Calculated properties

ωB97M-V/SMD//B3LYP-D4 gives Ge–Si bond cleavage in GeH(SiH3)2-SiH3 (a cluster model of SiGe) by HF2⁻ in aqueous solution (3 more waters included explicitly, 1 mol dm⁻³ etchant, proceeds directly with no adduct) (remark: this method missed its lab check; ωB97M-V's barriers for Ge and SiGe are far above those from measured etch rates) a largest free energy barrier at 25 °C measured from the reactants or any preceding minimum of 167.3 kJ/mol, a log10 of the Eyring rate constant per bond (s⁻¹) at 25 °C and 1 M etchant of -16.5 and a log_10 of the per-bond second-order Eyring rate constant (M⁻¹ s⁻¹) at 25 °C in the dilute limit of -16.5.
r2SCAN+rVV10 on rev-vdW-DF2 geometries predicts that an ordered monolayer of the thiol C12H10S (R-SH → RS* + ½ H2, R = biphenyl-4-yl) on pristine Ru(0001) (3.17 × 10¹⁴ molecules/cm², 1 per cell) (remark: this kind of calculation missed its lab check; such changes were mostly too negative) has a WF shift vs. uncoated substrate of -1.48 eV.
r2SCAN+rVV10 gives a free-standing (100) film of 6 cation layers cut from antipolar orthorhombic (Pbca) HfO2 (indexed on a 10.0 × 5.2 × 5.0 Å cell, at +1.5% biaxial strain, bare) (remark: not checked against measurements; it may have no barrier to the lower form; only metastable) a cation layer 1 effective coordination number (layers numbered from the surface, mean of top and bottom) of 5.3, a cation layer 2 effective coordination number (layers numbered from the surface, mean of top and bottom) of 6.8 and a cation layer 3 effective coordination number (layers numbered from the surface, mean of top and bottom) of 6.9.
scalar-relativistic PBE0 gives an isolated neutral Sc–W atom pair (most stable electronic state found within the spin-unrestricted approach) (remark: unlike r2SCAN's) a net number of unpaired spins at a separation of 1.6 Å of 3.
r2SCAN-D4//ωB97X-D3(BJ) predicts that the gas-phase ion-pair formation e⁻ + IrCp(OH2) → IrCp⁻ + H2O⁺ + e⁻ (remark: not checked against measurements; a ground state's spin is unsure) has a thermochemical threshold at 0 K of 12.09 eV.
r2SCAN+rVV10//rev-vdW-DF2 predicts that the loss of one Br atom from adsorbed AlH2Br to the Mo(110) surface, leaving AlH2* and Br* (remark: this method puts whole depositions too far uphill) has a surface reaction energy ΔE, each adsorbate in its own cell of -0.41 eV.
harmonic transition-state theory on RPBE//rev-vdW-DF2 predicts that the reaction Al(acac)(CH3)2* → Al(acac)(CH3)* + CH3* on Al/Ir-terminated IrAl(110) (acac: acetylacetonate) (remark: a bond is so stretched that an adsorbate may be little more than its pieces; the reactant is unbound in this method, so this means little) has a log10(k_f/s⁻¹) at 200 °C of 11.2, a log10(k_f/s⁻¹) at 300 °C of 11.6 and a log10(k_f/s⁻¹) at 400 °C of 11.9.
r2SCAN predicts that H at an interstitial site in amorphous In-Zn oxide (In:Zn = 1:5 at. ratio) (charge -1 (hydroxyl), O–Zn bond lengths 2.00, 2.03 and 2.08 Å, H to next O 1.61 Å) (remark: a learned potential made the glass; this method's wavenumbers just missed their lab check) has an O-H stretching vibration wavenumber without anharmonic correction of 2866 cm⁻¹, an O–H bond length of 1.008 angstrom and a net atomic charge of H from Bader analysis of 0.61 e.
r2SCAN+rVV10 gives one HCl molecule in phosphosilicate glass (P/Si molar ratio 0.125, simulated as Si32P4O74) (transition state for passage through the bottleneck of one cell (ring of 9 Si, 1 P and 10 O), centred 2.14 Å from the nearest atom of the undeformed glass, tightest contact H to O at 2.06 Å) (remark: the glass is a bond-switching model; for the intact gas, which may also react with the glass; a lower path may be missing) an overall charge on the molecule by Bader partitioning of 0.02 e, a molecular bond distance d_mol of 1.283 angstrom, a largest single-atom displacement of the glass network of 0.74 angstrom and a distortion energy of the glass matrix of 0.68 eV.
r2SCAN-D4//ωB97X-D3(BJ) gives the gas-phase electron-impact dissociative ionization TaF5(NH3) + e⁻ → F⁺ + TaF4(NH3) + 2e⁻ (remark: not checked against measurements) a thermochemical threshold at 0 K of 23.95 eV.
PBEsol on r2SCAN geometries gives B at an W site in a-W2N (sample mean, one value per site) (remark: not checked against measurements; a learned potential made the glass; some hops end in hardly any well; some hops don't start from their lowest state; sites were chosen for an easy hop of the host's atom) a migration barrier into a neighboring W vacancy of 1.64 eV.
ωB97M-V with measured sublimation enthalpies and rev-vdW-DF2's formation energy of the solid gives the reaction Co(acac)2(g) + SiCl4(g) + 3 H2(g) → CoSi(s) + 2 CH2CCHCCH(g) + 4 HCl(g) + 4 H2O(g) (acac: acetylacetonate) (remark: this method missed its lab check) a ΔH(298 K) of reaction of 8.92 eV.
harmonic transition-state theory on RPBE//rev-vdW-DF2 gives the reaction H2O* + O* → 2 OH* on Ni/Si-terminated NiSi(010) (axes b < a < c) a log10 of the site-normalized forward rate constant in s⁻¹ at unit coverages, 200 °C of 11.5, a log10 of the site-normalized forward rate constant in s⁻¹ at unit coverages, 300 °C of 11.6, a log10 of the site-normalized forward rate constant in s⁻¹ at unit coverages, 400 °C of 11.7 and a log10 of the site-normalized backward rate constant in s⁻¹ at unit coverages, 300 °C of 5.3.
r2SCAN on r2SCAN+rVV10 geometries gives intact adsorbed HfI4 on pristine Ir(111) (at a coverage of 0.98/nm²) (remark: partly dissociated, with a bond stretched by over 18%; at best metastable, as a reacted form is lower) a work function after adsorption of 4.44 eV.
r2SCAN-D4//PBE0-D3(BJ) gives the gas-phase reaction Pt(MeCp)(CH3)3 → Pt(CH3)2 + cyclo[C(CH3)CH(CH3)CHCHCH] (remark: the same calculation in ωB97M-V missed its lab check on main-group barriers) an enthalpy of activation at 298 K for a single step of 191.0 kJ/mol.
r2SCAN-D4//rev-vdW-DF2 predicts that SbI3 in the solid state (molecular crystal, space group R-3, Z = 2 in the primitive cell) (remark: the same calculation in rev-vdW-DF2 missed its lab check on differences between like compounds; the crystal's bond lengths may be wrong, to judge by measurements; the molecule's bonding changes as it leaves the crystal) has a sublimation energy at 0 K without ZPE of 95.7 kJ/mol, a solid-to-gas enthalpy change at 298 K of 90.9 kJ/mol and a D4 dispersion correction to the static sublimation energy of 41.4 kJ/mol.
PBE0-D3(BJ) predicts that the gas-phase reaction GeF4(NMe3) → GeF4 + NMe3 (remark: not checked against measurements) has a BDE_298 of 86.1 kJ/mol and a reaction entropy change at 298 K, 1 bar of 170 J/(mol K).
HSE06 ΔSCF on r2SCAN geometries gives Cu incorporated on the Al sublattice (Cu(Al)) in α-Al2O3 [#167] (charge -2, atom: Al with 6 O at 1.86 to 1.96 Å, 3.0 Å from the defect) (remark: such values missed their lab check, which had only other elements) an Al 2p core-level shift relative to the perfect crystal of -1.28 eV.
rev-vdW-DF2 gives scission of surface-bound CCHCHCHCC into surface-bound CCHCHCHC and a carbon adatom on the Al/Sc termination of Al3Sc(111) a TS bond distance of the cleaving C–C bond of 2.16 angstrom, a magnitude of the TS imaginary frequency with the slab atoms held fixed of 308 cm⁻¹, a Bader charge on the adsorbate in the transition state (net) of -5.09 e and a change in forward activation energy on including zero-point energy of -0.06 eV.
PBEsol on r2SCAN+rVV10 geometries predicts that a free-standing (001)-oriented anatase TiO2 film (I41/amd, 6 cation layers thick) (2×2 supercell, 3 HCl adsorbed on each surface per 57 Å² cell) (remark: not checked against measurements) has an E_surf (mean of both faces, relative to the crystal and free HCl at 0 K) of 0.0 J m⁻² and an average adsorption energy E_ads per HCl molecule, referenced to the clean slab (negative if favourable) of -1.295 eV.
scalar-relativistic MP2 predicts that an isolated neutral Ge–Ru atom pair (lowest state found, referenced to the free atoms) (remark: not checked against measurements) has an interaction energy at a separation of 0.9 Å of 239.9 eV, an interaction energy at a separation of 1 Å of 151.3 eV, an interaction energy at a separation of 1.1 Å of 94.97 eV, an interaction energy at a separation of 1.2 Å of 57.67 eV, an interaction energy at a separation of 1.3 Å of 34.39 eV and an interaction energy at a separation of 1.4 Å of 19.52 eV.
r2SCAN+rVV10 predicts that Ag(100) + 6.0 Br/nm² (adsorbed on the bare surface) (1.33 nm² surface cell) (remark: this method missed its lab check on level shifts) has an E_vac − E_F of 5.64 eV and a work function change upon surface modification of 1.37 eV.
harmonic transition-state theory on r2SCAN+rVV10//rev-vdW-DF2 gives the surface reaction WO2Cl2(ads) + B(ads) → WO2Cl(ads) + BCl(ads) on W(110) (remark: the same calculation in rev-vdW-DF2 missed its lab check on barriers) a log10 of the site-normalized backward rate constant in s⁻¹ at unit coverages, 300 °C of 6.2.
ωB97X-D3(BJ) gives gaseous WCp(CO)2(NO)⁻ (doublet, anion of: dicarbonyl(cyclopentadienyl)(nitrosyl)tungsten) a shortest center-to-ligand W-C distance of 1.942 angstrom, a largest W–C separation between centre and ligand of 2.425 angstrom, an internuclear separation R(W–N) of 1.884 angstrom, a ∠C–W–C of 79 °, a carbon–tungsten–cyclopentadienyl angle of 126 ° and a θ(C–W–N) of 97 °.
HSE06 predicts that the complex formed by O incorporated on the As sublattice and antisite As on the Ga sublattice (O(As)–As(Ga)) in GaAs (global-minimum configuration found for each charge state) (remark: a charge isn't stable at this strain) has a Fermi level above E_V at which the stable charge state changes between +1 and -1, for a hydrostatic volume change of +1.5% of 1.214 eV and a defect level (+1/-1) above E_v with +2% biaxial strain in the (001) plane, in the energetically preferred orientation of 1.008 eV.
ωB97M-V//ωB97X-D3(BJ) predicts that the exit-channel complex of the gas-phase WF6 + Al(C2H5)3 → W(C2H5)F5 + Al(C2H5)2F ligand exchange (spin singlet) (remark: not checked against measurements) has an enthalpy at 298 K with respect to the infinitely separated reactants of -140.4 kJ/mol.
r2SCAN+rVV10 predicts that tetragonal (P42/nmc) ZrO2 with La on 6.25% of the cation sites, Ti on 3.12% of the cation sites and compensating vacancies on 1.56% of the O sites (stress-free, one quasi-random Zr29La2TiO63 cell) has a mass per unit volume of 6.046 g/cm^3 and an effective frequency of the polar phonons of 227 cm⁻¹.
r2SCAN-D4/SMD//B3LYP-D4 with 12 explicit outer waters predicts that the formation of [Cr(NH3)5(H2O)]³⁺ from [Cr(NH3)4(H2O)2]³⁺ and NH3 in water with loss of H2O (remark: the same calculation in ωB97M-V/SMD missed its lab check; the method's mean absolute error on like measurements is 1.9 log units) has a lg K for complex formation at 25 °C of 3.9.
r2SCAN gives one N atom replacing one O atom in amorphous In-Ga-Zn oxide (In:Ga:Zn atomic ratio 3:2:1) (O site, d(O–Ga) = 1.88, 1.89 Å and d(O–In) = 2.25, 2.29 Å in the defect-free cell, E_F = E_CBM, chemical potentials from ½N2 and ½O2) (remark: a learned potential made the glass; not checked against measurements, and a related check on crystals missed; a single hole may be bound too weakly; one site in one model) an E_f (q = 0) of 4.76 eV.
ωB97X-D3(BJ) predicts that gaseous AlH3(NEtMe2) (name: (ethyldimethylamine)trihydridoaluminium (DMEAA)) has a distance between the central Al atom and a coordinating H atom of 1.606 angstrom, an internuclear separation R(Al–N) of 2.052 angstrom, a narrowest H–Al–H angle of 115 °, a max. bond angle H-Al-H of 117 °, a smallest ∠(H–Al–N) of 99 ° and a maximum H-Al-N angle of 104 °.
transition-state theory on optB88-vdW//r2SCAN+rVV10 (no better than guessing on published processes) predicts that the initial uptake of tricarbonyl(trimethylenemethane)ruthenium after the inhibitor trimethoxy(propyl)silane (100 Pa; a full layer wherever it stays) on bare Ru(0001) versus methylated amorphous SiO2 (a model of SiOCH), with 2.8 Si-CH3 and 1.4 OH per nm² (10 Pa precursor partial pressure) (remark: r2SCAN+rVV10 missed its lab check on sticking probabilities; first steps on ideal surfaces, not a film's selectivity; one patch of a glass that a learned potential made; the limits are for a further step that takes 1 s or no time; the slab may have a lower form; this approach missed its lab check on selectivity; uptake on Ru(0001) may be too high; uptake on SiOCH may be too low) has a lower limit of log10 of the uptake-rate ratio Ru(0001)/SiOCH at 250 °C of 0.1, a lower limit of log10 of the uptake-rate ratio Ru(0001)/SiOCH at 350 °C of 0.0, a maximum log10 ratio of uptake rates, Ru(0001) over SiOCH, at 250 °C (upper bound) of 1.7 and a maximum log10 ratio of uptake rates, Ru(0001) over SiOCH, at 350 °C (upper bound) of 3.5.
r2SCAN gives a Ga atom (bonded to 4 O; 3.50 Å from the defect) at an O vacancy (charge +2; the missing O was bonded to 3 Ga; nearest metals Ga at 2.3 Å, Ga at 2.4 Å, Ga at 2.7 Å, Ga at 3.0 Å and Ga at 3.3 Å) in amorphous-phase Ga2O3 (remark: not checked against measurements; a learned potential made the glass; without the cell's charged background, about 0.2 eV higher per unit of positive charge; with the core hole its sign may differ) an initial-state gallium 1s core-electron binding energy minus its mean value in the film without defects of 0.37 eV and a Ga 1s BE shift (initial state only, same atom, defective minus pristine) of 0.01 eV.